First-principles data

PBE+D3(BJ) gives Ca₆As₃Br₂Cl (space group P31m, No. 157) an E_f of -1.64 eV per atom.